hexagonal CW (P-6m2), structure type WC, equal biaxial tensile strain parallel to (10-10), stress-free along the normal
functional: r2SCAN
length of the most stretched W–C bond at 0% biaxial strain: 2.199 Å
length of the most stretched W–C bond at 0.8% biaxial strain: 2.211 Å
length of the most stretched W–C bond at 2% biaxial strain: 2.231 Å
length of the most stretched W–C bond at 4% biaxial strain: 2.265 Å
length of the most stretched W–C bond at 6% biaxial strain: 2.301 Å
length of the most stretched W–C bond at 8% biaxial strain: 2.339 Å